Calculated properties

Hg5BeTe6(010) (Cm), 20.2 Å film by PBEsol -> surface formation energy 0.2 J/m²
Al5Ga2Ca2 (P4/mmm), neutral vacancy on the Al sublattice (VAl) (12-fold site), 36-atom cell by r2SCAN -> DOS near E_F (about ±0.4 eV) 0.316 states/eV per atom
PtNi4Cu4 (I4/mmm), (110) surface, 10.7 Å film by HSE06 -> calculated band gap 0.0 eV
ZrV2MnO6 (R3), neutral H interstitial defect (H_i), 40-atom cell by HSE06 -> calculated HOMO-LUMO energy gap ΔE_HL 0.904 eV, total magnetic moment per cell 3 μB, largest single-site spin moment (m_max) 4.330 μB